Simulation summary

At the DD-r2SCAN level, the complex formed by hafnium-site niobium and interstitial hydrogen in monoclinic HfO2 (space group #14) (net spin 0 μB at charge +2 and 1 μB at charge +1, in a metastable form at charge +1) (remark: the pair isn't bound at some charges) shows a mass-weighted atomic displacement between the relaxed +2 and +1 charge states of 1.34 amu^½ Å and a maximum atomic displacement between charge states +2 and +1 of 0.12 angstrom.